When HoZn3 (Pnma) is calculated with DFT (r2SCAN) (remark: 4f moments left out), the net moment is 0.0 μB per atom.